According to r²SCAN+rVV10, Sc₃AlTe₆ in #36 has an average Bader charge of Sc of 1.68 e, an average Bader charge of Al of 1.99 e and an average Bader charge of Te of -1.17 e.

According to r2SCAN, Ti₄Mo₂Zn₃C₃ in #15 has an average Bader charge of Ti of 1.50 e, an average Bader charge of Mo of 0.76 e, an average Bader charge of Zn of -0.67 e and an average Bader charge of C of -1.83 e.

At the r2SCAN level, CaFe2O4-type NaRu₂O₄ shows an average Bader charge of Na of 0.88 e, an average Bader charge of Ru of 1.66 e and an average Bader charge of O of -1.05 e.

At the r2SCAN level, Ba₃Zn₂In₂ in #12 shows an average Bader charge of Ba of 1.14 e, an average Bader charge of Zn of -0.63 e and an average Bader charge of In of -1.08 e.

According to r2SCAN, LaPd₃S₄ in #223 has an average Bader charge of La of 1.92 e, an average Bader charge of Pd of 0.30 e and an average Bader charge of S of -0.71 e.

According to r2SCAN, Y2AgS in Cmcm has an average Bader charge of Y of 1.67 e, an average Bader charge of Ag of -1.61 e and an average Bader charge of S of -1.72 e.

According to r2SCAN, ScHf5Zn6 in Immm has an average Bader charge of Sc of 1.43 e, an average Bader charge of Hf of 1.06 e and an average Bader charge of Zn of -1.12 e.

At the r²SCAN+rVV10 level, GeTe in Pnma shows an average Bader charge of Ge of 0.40 e and an average Bader charge of Te of -0.40 e.

At the r2SCAN level, La₅Rh₂In in #140 shows an average Bader charge of La of 1.08 e, an average Bader charge of Rh of -1.78 e and an average Bader charge of In of -1.84 e.

According to r2SCAN, Ba2PtAu6Bi in C2/m has an average Bader charge of Ba of 1.44 e, an average Bader charge of Pt of -0.43 e, an average Bader charge of Au of -0.42 e and an average Bader charge of Bi of 0.05 e.

According to r²SCAN+rVV10, RaRe2O8 in P-3m1 has an average Bader charge of Ra of 1.79 e, an average Bader charge of Re of 2.94 e and an average Bader charge of O of -0.96 e.

At the r2SCAN level, NpH₃ in #36 shows an average Bader charge of Np of 1.80 e and an average Bader charge of H of -0.60 e.

At the r²SCAN+rVV10 level, K₂Na(CO₃)(HCO₃)·2H₂O in #62 shows an average Bader charge of K of 0.88 e, an average Bader charge of Na of 0.90 e, an average Bader charge of H of 0.62 e, an average Bader charge of C of 2.34 e and an average Bader charge of O of -1.31 e.

According to r2SCAN, Co₆Al₁₉ in #12 has an average Bader charge of Co of -4.63 e and an average Bader charge of Al of 1.46 e.

At the r2SCAN level, Sc3MgPd4 in R-3m shows an average Bader charge of Sc of 1.61 e, an average Bader charge of Mg of 1.56 e and an average Bader charge of Pd of -1.59 e.

According to r2SCAN, Sc₁₃Mg₃ in #38 has an average Bader charge of Mg of -0.35 e.

According to r2SCAN, Hf₂NiGeSi in #12 has an average Bader charge of Hf of 1.48 e, an average Bader charge of Ni of -0.88 e, an average Bader charge of Ge of -1.44 e and an average Bader charge of Si of -0.64 e.

At the r²SCAN+rVV10 level, C₂₂H₃₂Cl₂Cu₂N₆O₁₀ in #2 shows an average Bader charge of N of -1.17 e, an average Bader charge of H of 0.13 e, an average Bader charge of Cu of 1.07 e, an average Bader charge of C of 0.23 e, an average Bader charge of O of -1.08 e and an average Bader charge of Cl of 3.29 e.

According to r²SCAN+rVV10, Ba₆PN₂I₃ in #12 has an average Bader charge of Ba of 1.33 e, an average Bader charge of P of -1.84 e, an average Bader charge of N of -1.87 e and an average Bader charge of I of -0.80 e.

At the r2SCAN level, CaLaY₁₄ in #38 shows an average Bader charge of Ca of 1.06 e, an average Bader charge of La of -0.32 e and an average Bader charge of Y of -0.01 e.

According to r²SCAN+rVV10, Ba₃In₈Bi₃ in #71 has an average Bader charge of Ba of 1.22 e, an average Bader charge of In of -0.28 e and an average Bader charge of Bi of -0.48 e.

At the r2SCAN level, V₆WFe₅ in #71 shows an average Bader charge of V of 0.78 e, an average Bader charge of W of -1.06 e and an average Bader charge of Fe of -0.73 e.

At the r2SCAN level, YNi₂Tl in #51 shows an average Bader charge of Y of 1.62 e, an average Bader charge of Ni of -0.47 e and an average Bader charge of Tl of -0.69 e.

According to r2SCAN, Bi₂MgMnS₄Cl₂ in #12 has an average Bader charge of Bi of 1.39 e, an average Bader charge of Mg of 1.73 e, an average Bader charge of Mn of 1.29 e, an average Bader charge of S of -1.02 e and an average Bader charge of Cl of -0.85 e.